1. hcp Zn, +4.5% biaxial strain in the (11-20) plane, other dimensions held: DFT-PBEsol (remark: doubtful) distance from Zn to its farthest first-shell neighbor 3.031 Å